[DFT-r2SCAN] Rb2Be2Si2O7 (space group #34), point defect V_Be^{×}, beryllium-rich environment: defect formation energy = 9.23 eV